First-principles data

Compound  Space group  Case  Theory  Remark  Result
single gas-phase pair of neutral K and Kr atoms  -  lowest-energy state found, with respect to the isolated atoms  scalar-relativistic ωB97M-V  not checked against measurements  pair potential V(r) at r = 1.2 Å 69.50 eV; pair potential V(r) at r = 1.3 Å 50.59 eV; pair potential V(r) at r = 1.4 Å 37.54 eV; pair potential V(r) at r = 1.5 Å 27.75 eV; pair potential V(r) at r = 1.6 Å 20.42 eV; pair potential V(r) at r = 1.8 Å 10.93 eV
the gas-phase silylation CoCp(CO)2 + SiH4 → Co(SiH3)(CO)2 + CpH  -  -  PBE0-D3(BJ)//ωB97X-D3(BJ)  not checked against measurements; the saddle lies below the separated products  transition-state enthalpy relative to the separated reactants at 298 K for the triplet pathway 143.8 kJ/mol
trisilylamine adsorbed on Si0.5Ge0.5(100)-(2×1), with one H on each dimer atom  -  coverage 0.82 per nm², intact  HSE06-D3//r2SCAN+rVV10  not checked against measurements; one random arrangement of the alloy  adsorption energy, defined as E(adsorbate/surface) − E(surface) − E(free adsorbate) -0.66 eV
adsorbed Au 6-mer on O-modified Ru(0001) (2×2 adlayer, θ = 1/4, hcp threefold sites)  -  most stable configuration found, no reaction with the surface  DFT-PBEsol  the same calculation in r2SCAN+rVV10 missed its lab check; a larger cell may hold a lower, longer shape  island binding energy per atom with respect to well-separated adatoms (> 0 if bound) 0.22 eV; energy to remove one atom from the cluster as an isolated adatom 0.27 eV; formation energy per atom relative to the bulk metal 0.38 eV; cohesive energy per atom of the adsorbed cluster, including its bonding to the surface, vs. free atoms (positive = bound) 3.36 eV; energy cost of dividing into two surface-bound clusters with 4 and 2 atoms 0.42 eV; energy cost of dividing into two surface-bound clusters with 3 and 3 atoms 0.44 eV
an isolated pair of neutral Zr and Re atoms  -  lowest electronic state found, head-on collision, by centre-of-mass energy  scalar-relativistic CCSD(T)  not checked against measurements; lacks spin-orbit coupling, which matters here  r_min at 1 eV 1.708 Å; r_min at 3 eV 1.653 Å; r_min at 10 eV 1.536 Å; r_min at 30 eV 1.377 Å; r_min at 100 eV 1.156 Å
MnP-type NiSi (101) twin boundary with Si in place of Ni  -  solute coverage 0.99 atoms/nm²  DFT-PBEsol  not checked against measurements; a lower structure may exist  minimum E_seg with respect to an equivalent bulk NiSi site (negative if bound) -1.85 eV
ordered In0.75Al0.25As  P-43m  Ni_i, ordered phase of the alloy  r2SCAN+rVV10 with HSE06 band edges  a lower state may be missing; unreliable, as a larger cell changes the relaxation energy greatly  Franck-Condon shift d_FC for capture of a hole by a center of charge 0 0.15 eV; average phonon energy ⟨ħω⟩ for hole trapping at a defect of charge 0 24 meV
MoOCl4(a) → MoCl4(a) + O(a) on the Mo(110) surface with a preadsorbed hydrogen density of 10.7 atoms/nm²  -  A = 1.12 nm²  harmonic transition-state theory on optB88-vdW//rev-vdW-DF2  the same calculation in rev-vdW-DF2 missed its lab check on clean surfaces' barriers; the layer rearranges into a higher form than its reference, and a lower one may exist; no saddle, as the path falls straight to the products; may be too fast, as any rise to the separated fragments isn't counted  log10 of the reactive sticking probability at 300 °C, assuming no blocking by the layer 0.0
surface reaction SiHF* → SiH* + F* on the Si-terminated MnP-type RhSi(011) surface (axes b < a < c)  -  -  harmonic transition-state theory on rev-vdW-DF2  this method missed its lab check on barriers  log10 of the forward rate constant in s⁻¹ at 200 °C 7.7; log10 of the forward rate constant in s⁻¹ at 300 °C 8.5; log10 of the forward rate constant in s⁻¹ at 400 °C 9.1; log10 of the reverse rate constant in s⁻¹ at 300 °C, per site at unit coverages 8.3
gas-phase abstraction Nb((CH3)3CN)(N(CH3)2)3 + H → Nb((CH3)3CN)(CH3NCH2)(N(CH3)2)2 + H2  -  -  r2SCAN-D4//ωB97X-D3(BJ)  the same calculation in ωB97M-V missed its lab check on activation energies  ΔH‡ (298 K, doublet path, vs. separated reactants) -19.3 kJ/mol
a-SiC:H with 42 at.% H (modeled as Si40C44H60)  -  reaction Si-Si + HF → Si-F + H-Si of one molecule with one Si-Si bond, at one 2.47 Å bond picked for a low transition state, with the attacked Si bonded to 3 C and 1 Si, and the leaving Si to 3 C and 1 Si at angles of 101°, 110° and 119° to the bond, at the transition state  r2SCAN+rVV10  the glass is a bond-switching model; other bonds change too  net charge on the attacked Si by Bader partitioning 2.56 e; Bader charge of the leaving silicon 2.39 e; net atomic charge of the molecule's F from Bader analysis -0.74 e; atoms-in-molecules (AIM) net charge of the transferred hydrogen -0.35 e
aqueous cleavage of the Zn-O bond of Zn(OH)(H2O)2-OSn(OH)3 (a cluster model of an oxide of In, Ga, Zn or Sn, such as IGZO or ITO) by HF with H3O⁺  -  route starting with metal binding of the new group, in 1 M pre-associated etchant with 3 extra explicit solvent waters  ωB97M-V/SMD//B3LYP-D4  this method missed its lab check; the metal has fewer neighbors than in many solids, so may react far more easily than its film; the metal may hold too few waters; ωB97M-V's barriers on metals are below measured ones; forms with a further bridge, which can be much lower, were left out  gas-phase electronic energy component of the Gibbs free energy of activation at 25 °C 69.0 kJ/mol; contribution of implicit solvation to the free energy of activation at 25 °C -37.5 kJ/mol; ΔZPE‡ at 25 °C -9.6 kJ/mol; thermal contribution to the activation enthalpy (excluding zero-point energy) at 25 °C 2.1 kJ/mol; entropic contribution (−TΔS‡) to the Gibbs free energy of activation at 25 °C -6.0 kJ/mol